Simulation summary

Ti substituting for Mo in free-standing monolayer 2H-MoS2 | HSE06 (remark: not checked against measurements) | E_f(q = 0), μ_Ti = μ(hcp Ti), μ_Mo = μ(bcc Mo) -0.01 eV
Sb substituting for N in free-standing single-layer h-BN | r2SCAN+rVV10 (remark: depends on the cell's size; a lower bound, as the guest's own compounds aren't counted; not checked against measurements) | B-rich formation energy for charge state q = 0, with antimony supplied from solid Sb 3.75 eV | N-rich formation energy for charge state q = 0, with antimony supplied from solid Sb 6.44 eV
Sn atom adsorbed on the surface of a freestanding 1T-SnSe2 monolayer | rev-vdW-DF2 (remark: depends on the cell's size; a carrier spreads over the cell; not checked against measurements) | q = 0 formation energy w.r.t. α-Sn -0.30 eV | neutral-state formation energy at the Sn-rich chemical potential limit -0.30 eV | neutral-state formation energy at the Se-rich chemical potential limit 0.51 eV
vacancy of As beside a vacancy of As in free-standing monolayer arsenene (buckled honeycomb) | r2SCAN+rVV10 (remark: depends on the cell's size; not checked against measurements) | E_f(q = 0), referenced to bulk As 2.35 eV | formation energy when neutral (with As from the monolayer itself) 2.54 eV
As_S defect in a free-standing 1T-HfS2 monolayer | HSE06 (remark: a lower bound, as the guest's own compounds aren't counted; not checked against measurements) | Hf-rich formation energy for charge state q = 0, with arsenic supplied from solid As 0.55 eV | S-rich formation energy for charge state q = 0, with arsenic supplied from solid As 3.21 eV
Sb at the Sn site of monolayer SnS in its puckered, phosphorene-type phase (free-standing) | rev-vdW-DF2 (remark: not checked against measurements) | neutral-defect formation energy with μ_Sb from solid Sb and μ_Sn from α-Sn 1.42 eV
free-standing InSe monolayer with H at the Se site | HSE06 (remark: not checked against measurements) | neutral defect formation energy referenced to H2 gas and solid Se 3.03 eV
Ni adatom on a freestanding GaS monolayer | rev-vdW-DF2 (remark: not checked against measurements) | E^f[D^0] with fcc Ni as the Ni reservoir 1.71 eV
Zr on W's site in free-standing monolayer 2H-WS2 | HSE06 (remark: a lower bound, as the guest's own compounds aren't counted; not checked against measurements) | formation enthalpy of the neutral defect, ΔHf(q = 0), W-rich, Zr chemical potential set by hcp Zr -0.39 eV | formation enthalpy of the neutral defect, ΔHf(q = 0), S-rich, Zr chemical potential set by hcp Zr -3.13 eV
Ir substituting for W in free-standing monolayer 2H-WSe2 | HSE06 (remark: a hybrid suits the metal reservoir poorly; not checked against measurements) | neutral-state formation energy (reference phases: FCC Ir, BCC W) 3.16 eV
Ru_Pt defect in a free-standing 1T-PtSe2 monolayer | r2SCAN+rVV10 (remark: not checked against measurements) | formation energy when neutral (from hcp Ru and fcc Pt) 1.22 eV
one Au adatom on unsupported puckered single-layer GeS | HSE06 (remark: not checked against measurements) | E^f[D^0] with fcc Au as the Au reservoir 1.65 eV
Ti_Zr defect in a free-standing 1T-ZrSe2 monolayer | rev-vdW-DF2 (remark: not checked against measurements) | formation energy when neutral (from hcp Ti and hcp Zr) 0.85 eV
Hf_Mo–V_Te complex in free-standing monolayer 2H-MoTe2 | HSE06 (remark: not checked against measurements) | formation energy when neutral (from hcp Hf, bcc Mo and solid Te) 1.55 eV
Ta_Hf defect in a free-standing 1T-HfSe2 monolayer | r2SCAN+rVV10 (remark: a lower bound, as the guest's own compounds aren't counted; not checked against measurements) | neutral defect formation energy (Hf-rich, Ta from bcc Ta) 2.40 eV | neutral defect formation energy (Se-rich, Ta from bcc Ta) -2.00 eV
Li atom adsorbed on the surface of a freestanding 1T-SnS2 monolayer | r2SCAN+rVV10 (remark: depends on the cell's size; not checked against measurements) | zero-charge defect formation energy, bcc lithium metal reservoir -1.24 eV
Rh_Pd in free-standing monolayer penta-PdS2 | rev-vdW-DF2 (remark: a lower bound, as the guest's own compounds aren't counted; not checked against measurements) | defect formation energy in the neutral charge state, S-rich limit, bulk fcc Rh as the Rh reservoir 0.02 eV | defect formation energy in the neutral charge state, Pd-rich limit, bulk fcc Rh as the Rh reservoir 0.61 eV
a vacancy of O in free-standing monolayer SnO | r2SCAN+rVV10 (remark: not checked against measurements) | formation energy for charge state q = 0, with O2 gas as the source 4.46 eV | neutral-state formation energy at the Sn-rich chemical potential limit 1.83 eV | neutral-state formation energy at the O-rich chemical potential limit 4.46 eV
vanadium-substituted Mo site in free-standing monolayer 2H-MoSe2 | rev-vdW-DF2 (remark: not checked against measurements) | E_f (q = 0) relative to bcc V and bcc Mo 0.20 eV
Y_Pd in free-standing monolayer penta-PdSe2 | rev-vdW-DF2 (remark: not checked against measurements) | formation energy when neutral (from hcp Y and fcc Pd) -1.81 eV
O adatom on a freestanding BiOCl monolayer | HSE06 (remark: the same atoms are lower as another defect; not checked against measurements) | formation energy for charge state q = 0, with O2 gas as the source 2.47 eV